formula  space group  case  functional  remark  A_iso(¹³C) [MHz]  axial component b of the carbon-13 hyperfine tensor (A∥ = a + 2b) [MHz]
4H-SiC  P63mc, hexagonal  Mn_Si center, 4H polytype, charge +1, spin 1, on the hexagonal site of Si, about C3v symmetry, nucleus: C with 4 Si at 1.88 to 1.90 Å, 4.73 Å from the atom with the most spin, mean of 3 alike  r²SCAN on HSE06 geometries  may be spin-contaminated; in a test radical the isotropic part was over 25% off the all-electron value  -0.22  -0.18